{"compound": "OSG network (SiCOH) of composition Si22C22O33H66 with as many CH3 groups as silicon atoms", "system": "reaction Si-CH3 + HCl → Si-Cl + CH4 of one molecule with one Si-CH3 bond, TS structure, single representative site, starting from Si-C length 1.84 Å, attacked Si coordination 3 O + 1 C, leaving C coordination 3 H + 1 Si, angles at C of 109, 112 and 112 deg to the bond", "method": "r2SCAN+rVV10", "remark": "the glass is a bond-switching model", "imag. freq. (rest of host fixed) [cm⁻¹]": 218, "Si–C distance for the scissile bond (attacked to departing atom) [Å]": 2.25, "Si–Cl_mol distance at the attacked Si [Å]": 2.72, "distance between the Cl of the molecule and the transferred H [Å]": 1.89, "separation between the departing carbon and the hydrogen being transferred [Å]": 1.19}
{"compound": "hydrogenated a-SiCN containing 39 atom % H (Si36N22C28H54 supercell)", "system": "reaction Si-N + NH3 → Si-NH2 + H-N of one molecule with one Si-N bond, at one 1.72 Å bond picked as typical, with the attacked Si bonded to 2 N and 2 C, and the leaving N to 3 Si at angles of 113° and 121° to the bond, at the transition state", "method": "r2SCAN+rVV10", "remark": "the glass is a bond-switching model; the attacked bond doesn't fully break; a higher saddle may lie on the way", "imag. freq. (rest of host fixed) [cm⁻¹]": 908, "Si–N distance for the scissile bond (attacked to departing atom) [Å]": 1.88, "Si–N_mol distance at the attacked Si [Å]": 1.98, "distance between the N of the molecule and the transferred H [Å]": 1.47, "separation between the departing nitrogen and the hydrogen being transferred [Å]": 1.18}